DFT results

| formula | system | method | remark | binding energy Eb of the ruthenium 3d5/2 level with respect to the Fermi energy after calibration to one experimental line [eV] | binding energy offset of the ruthenium 3d5/2 photoemission peak from the substrate's own peak [eV] |
|---|---|---|---|---|---|
| clean Ru(0001) surface | surface Ru atom (bonded to H and 9 Ru; level with the adsorbate-free surface's top heavy atom; one of 2 alike) beside reacted SiH2(NMe2)2 (split into C4H13N2Si (on Ru) and H (on Ru)), surface concentration Γ = 0.99 nm⁻² | RPBE ΔSCF on r²SCAN+rVV10 geometries | its lab check passed, but had no case like this; other products may be lower | 279.69 | -0.31 |